Calculated properties

1. B2NP in P3m1, at 2 GPa: PBE+D3(BJ) computed band gap Eg 0.00 eV
2. tetragonal lead titanium oxide, +1.5% uniaxial strain along [001]: RPBE computed band gap Eg 1.77 eV